DFT results

Formula  Space group  Case  Method  Remark  Change in the relaxed work of separation per Pt atom (its segregation energy from the crystal to the new surface, negative if it embrittles) [eV]  Relative change in the relaxed work of separation (from the pure crystal's) [%]  Relaxed work of separation (both faces together) [J/m²]
TiN  Fm-3m  cleavage through a sheet of Pt on Ti sites in the (100) plane, 2.79 Pt per nm² or 1 per 4 primitive cells of the plane, neutral cell, cut between atomic planes 2.12 Å apart, with Ti and N outermost on both sides  RPBE on rescaled r2SCAN geometries  not checked against measurements  -1.88  -40.4  1.219